Computed values

We ran r2SCAN on Ba5Rh2Zn5 (C2/m) and found that its permittivity at 633 nm (ε1) is -4.1 and its permittivity at 633 nm (ε2) is 14.
When tetragonal Rb2PuTa2O7 (I4/mmm, No. 139) is calculated with r2SCAN, the magnetic moment is 0.45 μB/atom.
When the 119Sn Mössbauer spectrum of Ca4Al3Sn (Pmm2) is calculated with r2SCAN, the isomer shift against CaSnO3 or SnO2 (Sn) is 1.85 mm/s, the quadrupole splitting (Sn) is 0.40 mm/s, the field gradient Vzz (Sn) is -4.69 ×10²¹ V/m² and the field gradient's asymmetry (Sn) is 0.36.
When KSc(CO3)2 (R-3) is calculated with r2SCAN, the electrons per atom (filled shells, K 3p) is 6.0, the band centre from the valence band top (filled shells, K 3p) is -11.02 eV, the electrons per atom (filled shells, Sc 3d) is 1.2, the band centre from the valence band top (filled shells, Sc 3d) is -3.78 eV, the electrons per atom (filled shells, C 2p) is 1.4 and the band centre from the valence band top (filled shells, C 2p) is -5.86 eV.
We ran r2SCAN on monoclinic Ca3Ac2Sb3O14 (C2/m, No. 12) and found that its formation energy is -2.58 eV/atom.
When rhombohedral Ti4SnSe8 (R-3m, No. 166) is calculated with r2SCAN, the volume is 24.5 Å³/atom.
When rhombohedral Ca2YSbO6 (R3, No. 146) is calculated with r2SCAN, the field gradient Vzz (Y) is 2.33 ×10²¹ V/m², the field gradient's asymmetry (Y) is 0.00, the field gradient Vzz (Sb) is 0.71 ×10²¹ V/m², the field gradient's asymmetry (Sb) is 0.00, the quadrupole coupling size (Sb) is 9.30 MHz and the highest NQR line (Sb) is 2.79 MHz.
We ran r2SCAN on tetragonal Ba2CoCuN (P4/mmm, No. 123) and found that its formation energy is -0.27 eV/atom.